| Formula | Space group | System | Theory | Remark | Result | lab value |
|---|---|---|---|---|---|---|
| Ta7PtB8 | Pmmn | - | DFT-r2SCAN | - | formation energy -0.83 eV per atom | - |
| Zn13InAsS13(3-2-18) surface | R3 | - | DFT-r2SCAN | - | γ_surf 0.55 J/m² | - |
| BaCa(O2)2 | Pca21 | - | DFT-r2SCAN | - | density ρ 4.48 g/cm^3; E_coh 4.64 eV per atom | - |
| UCo3B2 | P6/mmm | - | DFT-r2SCAN | - | magnetic moment per atom 0.27 Bohr magnetons per atom | - |
| NdPaO4 | I4_1/amd | - | DFT-r2SCAN | - | volume per atom 13.7 Å^3/atom | - |
| LiNbSeS | Pnma | - | r2SCAN+rVV10 | - | shear modulus G 59 GPa; modulus of elasticity in tension 142 GPa | - |
| Zr7Sn15TaMoO48 | P1 | - | DFT-r2SCAN | - | density ρ 6.55 g/cm^3; energy relative to the most stable decomposition products 115 meV/atom; E_coh 5.68 eV per atom | - |
| AgVWO6 | P-1 | gap: HSE06, wavelength: 380, thickness: 500 | r2SCAN with independent particles and HSE06's gap, at long wavelengths | - | zero-frequency IPA refractive index n(0) 2.29; long-wavelength birefringence in the independent-particle approximation 0.344 | - |
| GaB26As27 | I-4m2 | - | DFT-r2SCAN | - | magnetic moment per atom 0.00 Bohr magnetons per atom | - |
| Zr5ZnGe3 | P6_3/mcm | - | DFT-r2SCAN | - | density ρ 7.24 g/cm^3; energy relative to the most stable decomposition products 44 meV/atom; E_coh 5.38 eV per atom; D(E_F) 0.64 per eV per atom | - |
| Rb4Ag2H3I4F5(001) surface | P1 | - | r2SCAN+rVV10 | - | γ_surf 0.29 J/m² | - |
| Se8S | C2 | - | DFT-r2SCAN | - | density ρ 4.22 g/cm^3; energy relative to the most stable decomposition products 12 meV/atom; E_coh 2.56 eV per atom | - |
| NaCuHfSe3 | P2_1/m | - | DFT-r2SCAN | - | magnetic moment per atom 0.00 Bohr magnetons per atom | - |
| ThRu2Ge2 | I4/mmm | (103) surface | DFT-r2SCAN | - | work function φ 4.09 eV | - |
| wurtzite BP(11-20) surface | P6_3mc | - | DFT-r2SCAN | - | γ_surf 1.73 J/m² | - |
| Bi2Mg16Cd7Te23(100) surface | P1 | - | DFT-r2SCAN | may be polar | γ_surf 0.33 J/m² | - |
| Si2Te3 | P-31m | - | rev-vdW-DF2 | - | density ρ 5.19 g/cm^3; energy relative to the most stable decomposition products 38 meV/atom; D(E_F) 0.41 per eV per atom | Si2Te3 (hexagonal, P-31c): density = 4.5 g/cm³ |
| LiCu2PS4(010) surface | Pmn2_1 | - | DFT-r2SCAN | - | γ_surf 0.29 J/m² | - |
| Sr5Rh6Ga6(211) surface | Im-3m | - | DFT-r2SCAN | - | work function φ 2.74 eV | - |
| Rb2HgH4 | Fddd | - | DFT-r2SCAN | - | formation energy -0.14 eV per atom | - |
| Rb3Mg2Cl7 | I4/mmm | - | DFT-HSE06 | - | calculated bandgap 6.16 eV | - |
| ThHfN2 | R-3m | (10-17) surface | DFT-r2SCAN | - | γ_surf 1.69 J/m² | - |
| MgAuGa2 | P-3m1 | - | DFT-r2SCAN | - | magnetic moment per atom 0.00 Bohr magnetons per atom | - |
| Ta3W2Sb | P4/nmm | - | r2SCAN+rVV10 | - | volume per atom 18.6 Å^3/atom | - |